Calculated properties

LaClBrI (R3m) was studied in LDA, where its minimum optical phonon frequency ω_min at the Γ point (imaginary modes negative) equals 72.68 cm-1.